{"formula": "CaLaPt8Ga2", "sg": "P6/mmm", "xc": "DFT-r2SCAN", "450 nm reflectance [%]": 58, "550 nm reflectance [%]": 57, "633 nm reflectance [%]": 63, "650 nm reflectance [%]": 64}
{"formula": "BaSrRu2Si2", "sg": "P4mm", "xc": "r²SCAN+rVV10", "450 nm reflectance [%]": 37, "550 nm reflectance [%]": 33, "633 nm reflectance [%]": 31, "650 nm reflectance [%]": 30}
{"formula": "Sc2SnS", "sg": "R-3m", "xc": "DFT-r2SCAN", "450 nm reflectance [%]": 49, "550 nm reflectance [%]": 57, "633 nm reflectance [%]": 59, "650 nm reflectance [%]": 59}
{"formula": "NiBi", "sg": "Cmcm", "xc": "DFT-r2SCAN", "450 nm reflectance [%]": 53, "550 nm reflectance [%]": 58, "633 nm reflectance [%]": 66, "650 nm reflectance [%]": 67}
{"formula": "TiTaBi", "sg": "P4/nmm", "xc": "r²SCAN+rVV10", "450 nm reflectance [%]": 49, "550 nm reflectance [%]": 43, "633 nm reflectance [%]": 45, "650 nm reflectance [%]": 49}
{"formula": "MoNi4Pt3", "sg": "I4/mmm", "xc": "DFT-r2SCAN", "450 nm reflectance [%]": 69, "550 nm reflectance [%]": 70, "633 nm reflectance [%]": 70, "650 nm reflectance [%]": 71}
{"formula": "NbZnAl2", "sg": "I-4m2", "xc": "DFT-r2SCAN", "450 nm reflectance [%]": 45, "550 nm reflectance [%]": 43, "633 nm reflectance [%]": 43, "650 nm reflectance [%]": 43}
{"formula": "In5Ga2Sn5", "sg": "C2/m", "xc": "DFT-r2SCAN", "450 nm reflectance [%]": 87, "550 nm reflectance [%]": 87, "633 nm reflectance [%]": 87, "650 nm reflectance [%]": 87}